formula	space group	case	method	remark	result
Ti3CoIr2Al6	Cmmm	at 20 GPa	HSE06	without LO-TO splitting	highest zone-center phonon 437 cm-1
ordered MgBr0.5I1.5	Pm	-	LDA	-	bulk modulus 19 GPa
ordered Cd0.4Hg0.6Te	R3m	-	Stillinger-Weber (force field)	-	elastic constant C44 14.87 GPa; Poisson's ratio (Hill average) 0.328; longitudinal speed of sound in a polycrystal 2.993 km/s; transverse speed of sound in a polycrystal 1.515 km/s; elastic Debye temperature 156.4 K
Al2NP	P3m1	+0.8% biaxial strain in the (11-20) plane	PET-OMat-S (machine-learned potential)	-	volume 15.4 Å³/atom
Na2LiNb3O6	Cm	-	PBEsol	doubtful	electron effective mass 1.14 m_e
ScGa2AlN4	Pmm2	-	r2SCAN	-	lowest optical phonon at the zone centre (negative if imaginary) 143.6 cm⁻¹; mean electronic relative permittivity 5.513; long-wavelength refractive index (mean over directions) 2.348
YNbO4	F-43m	-	SevenNet-0 (machine-learned potential)	-	lowest optical phonon at the zone centre (negative if imaginary) -52.13 cm⁻¹
CsAuZrF6	C2	on the lattice of CsInZrF6	PBEsol	-	lowest optical phonon at the zone centre (negative if imaginary) -154.3 cm⁻¹; mean electronic relative permittivity 2.225; long-wavelength refractive index (mean over directions) 1.492
LaPdCu4	Cmmm	-	MACE-MPA-0 (machine-learned potential)	-	formation energy -0.32 eV/atom
MoF5	C2/c	-	HSE06	-	largest spin moment on one atom 0.583 μB
SnGe2Si6C	Cm	-	HSE06	-	theoretical band gap 0.87 eV
Nd2CuO4-type La2PdO4	-	-	PBEsol	-	formation energy -2.63 eV/atom
BeZn3O4	P-4m2	-	PBEsol	-	elastic constant C13 142.4 GPa; elastic constant C33 227.5 GPa; elastic constant C44 72.25 GPa; Poisson's ratio (Hill average) 0.346; longitudinal speed of sound in a polycrystal 6.535 km/s; transverse speed of sound in a polycrystal 3.168 km/s
VS2IBr	P-1	-	rVV10	-	electron effective mass 1.61 m_e
Pt5PdGe2Si	Amm2	-	OFR2	-	formation energy -0.49 eV/atom
Ti4C2GeZn	P-6m2	-	PBEsol	-	lowest optical phonon at the zone centre (negative if imaginary) 90.25 cm⁻¹; resistivity from phonons at 300 K (in the basal plane) 16.24 μΩ cm; resistivity from phonons at 300 K (along c) 114.3 μΩ cm; electron-phonon coupling constant λ 0.292; electrons' mean free path at 300 K 8.587 nm